When polar orthorhombic (Pca21) Hf0.5Zr0.5O2 with Gd on 6.25% of the cation sites and compensating vacancies on 1.56% of the O sites ((111) film at -1% biaxial strain, one quasi-random Hf15Zr15Gd2O63 cell, lowest unconstrained path found for polarization reversal in 32 formula units) is calculated with HSE06 on r²SCAN+rVV10 geometries (remark: 4f levels left out), the computed E_gap (at the transition state) is 5.2 eV.
When interstitial F at the coincidence interface of NiAl(110) with bcc Ta(110) (one solute atom per 0.70 nm², matched at 2:3 surface cells, rotated by 0°, Ta strained by 0.1% and 0.1%) is calculated with RPBE (remark: not checked against measurements; an idealized interface, with no sites tried inside the Ta), the ground-state-site segregation energy from an interstitial site in bulk NiAl (negative if energetically favourable) is -2.12 eV.
When the (11-26)[1-100] symmetric tilt grain boundary in hcp Os is calculated with r2SCAN, the minimum Os-Os distance is 2.49 Å.
We ran PBEsol on rhenium incorporated on the scandium sublattice in L12 scandium trialuminide (remark: not checked against measurements) and found that its V_rel is -10.7 Å³, its rate of change of formation energy with (001) in-plane biaxial tensile strain is 96 meV/% and its strain derivative of the defect formation energy under uniaxial tension along [100] is 39 meV/%.
When the etch step (*O)3SiF + CHF3(g) → (*O)2SiF2 + *OCHF2 (CHF3 breaking the Si-O back bond) on amorphous SiO2 with 4.1 OH per nm² (at the Si that starts bonded to F at 1.58, O at 1.60, O at 1.61 and O at 1.63 Å, whose 1.63 Å bond breaks, 1.45 nm² cell) is calculated with r²SCAN+rVV10 (remark: one patch of a glass that a learned potential made; one site of one small amorphous model; the reference surface relaxed to a lower form; the saddle may be that of another motion; the surface is metastable, as it has a lower form), the zero-point contribution to the activation barrier measured from the adsorbed reactant is -0.10 eV and the zero-point energy correction to the TS energy with respect to the isolated reactants is -0.07 eV.
When CHNH₂* dissociation to CHNH* + H* over Si-terminated HfSi(210) (lattice constants b < c < a) is calculated with optB88-vdW//rev-vdW-DF2 (remark: the same calculation in rev-vdW-DF2 missed its lab check), the activation energy from the adsorbed reactant is 1.42 eV.
We ran HSE06-D3(BJ)//r²SCAN+rVV10 on the reaction O-GaCl2* + H2O → O-GaCl(OH)* + HCl (co-reactant's ligand exchange; following O-H* + GaCl3 → O-GaCl2* + HCl; the grafted Ga is bonded to one O and one OH of the surface) on a-InGaZnO₄ slab with a surface OH concentration of 6.9 per nm² (slab area 1.16 nm² per cell) (remark: not checked against measurements; one patch of a glass that a learned potential made) and found that its adsorption energy E_ads of the reactant (negative = exothermic) is -0.84 eV, its ΔE from infinitely separated reactants to infinitely separated products is 0.78 eV, its reaction energy ΔE at the best site sampled, with reactants and products at infinite separation is 0.61 eV, its ΔE (separated reactants → adsorbed products, before desorption) is 0.31 eV and its energy cost of releasing the product molecule from the surface into the gas phase is 0.47 eV.
We ran ωB97M-V/SMD//B3LYP-D4 with no outer waters on aqueous N2H6²⁺ (singlet, protonated at amine N ×2; ligand, in any protonation state: hydrazine) and found that its most negative donor atom charge (IAO) is -0.31 e and its net atomic charge of the most positive H from IAO population analysis is 0.436 e.
When the gas-phase dissociation GaMe2(CH2SiMe3)⁺ → GaMe2⁺ + CH2SiMe3 is calculated with ωB97M-V//ωB97X-D3(BJ) (remark: not checked against measurements), the dissociation energy at 0 K is 1.05 eV.
We ran r²SCAN+rVV10 on polar orthorhombic (Pca21) ZrO₂ with Si on 6.25% of the cation sites and Ce on 6.25% of the cation sites (0 GPa, Zr₂₈Si₂Ce₂O₆₄ quasirandom supercell, single configuration) and found that its CN_eff(Si) is 4.7, its average bond length l_av of Si is 1.775 Å, its CN_eff(Zr) is 6.5, its average bond length l_av of Zr is 2.138 Å, its CN_eff(Ce) is 6.5 and its average bond length l_av of Ce is 2.250 Å.
We ran r2SCAN on an In atom (bonded to 5 O at 2.03 to 2.25 Å) in amorphous In-Ga-Zn oxide (In:Ga:Zn = 2:1:2) (defect-free, quenched sample 1) (remark: such values missed their lab check, which had only other elements; a learned potential made the glass) and found that its ¹¹⁵In quadrupolar coupling constant C_Q is -238 MHz and its quadrupolar asymmetry is 0.57.
We ran PBEsol on r²SCAN geometries on an interstitial Ni solute atom in hydrogen-containing amorphous silicon nitride (SiN:H, 20% H) (Fermi level at the middle of the band gap) (remark: not checked against measurements; the glass is a bond-switching model) and found that its lowest-energy charge state is 0.00 e.
We ran r2SCAN on an In atom (bonded to 5 O and 1 H; to 6 O without the defect; 1.84 Å from the defect) at an O vacancy holding two H (charge 0; as two H on metals; the missing O was bonded to 2 In and 2 Zn; nearest metals Zn at 1.9 Å, Zn at 2.3 Å, In at 2.4 Å, In at 2.6 Å and Zn at 2.7 Å) in amorphous In-Zn oxide (In:Zn = 1:3) (remark: not checked against measurements; a learned potential made the glass; includes a lasting rearrangement of the glass; with the core hole its sign may differ) and found that its In 1s binding energy shift in the initial-state approximation, relative to the In mean in the pristine film is -0.48 eV and its initial-state In 1s core-level shift (CLS) from the same atom's binding energy in the pristine structure is -0.09 eV.
We ran RPA@PBEsol//r²SCAN+rVV10 on the reaction O(surface) + 2 HF(g) → 2 F(surface) + H2O(g) on initially clean a-Al₂O₃ after O → 2 F exchange at 0.9 O sites per nm² (1.11 nm^2 surface supercell) (remark: not checked against measurements; a rebuilt layer, which a real surface needn't reach; one patch of a glass that a learned potential made; the slab may be too thin) and found that its integral reaction energy at this coverage, averaged from zero coverage is -2.96 eV.
When β-Ga₂O₃:S (C2/m) with [S] = 3.2×10²¹ cm⁻³ (5.56% of the O sites) (periodic array of neutral dopants, site beside 3 Ga (1 of them tetrahedral), at the undoped r2SCAN lattice, no spin-orbit coupling) is calculated with LAK on r²SCAN geometries (remark: not checked against measurements), the conduction-band shift ΔE_c relative to the undoped crystal, aligned at the host cores is 0.280 eV, the CBM spectral weight is 93 % and the S character at the bottom of the conduction band is 2.6 %.
When gaseous SO3 (name: sulfur trioxide) is calculated with B2GP-PLYP-D3(BJ)//ωB97X-D3(BJ), the VIE is 12.80 eV and the adiabatic EA is 2.21 eV.